DFT results

RbKSe3 in Cmc21, #36 by r2SCAN+rVV10 → net spin moment 0.00 μB per atom
BeGa2Te4 in I-4, #82 by r2SCAN+rVV10 → net spin moment 0.00 μB per atom
ScZrB2 in R3m, #160 by r²SCAN → net spin moment 0.00 μB per atom
LaGeSbO6 in P312, #149 by HSE → net spin moment 0.00 μB per atom